Computed values

[ωB97X-D3(BJ)] the gas-phase abstraction Al(CH3CH(CH3)O)(CH3)2 + Br → Al(CH3CH(CH3)O)(CH2)(CH3) + HBr: Hirshfeld charge of Al in the first product = 0.58 e, length of the new bromine–hydrogen bond in the second reaction product = 1.42 Å, Mayer's bond order for the new bromine-hydrogen bond in the second-listed product = 0.99, q_Hirshfeld(Br) in product 2 = -0.10 e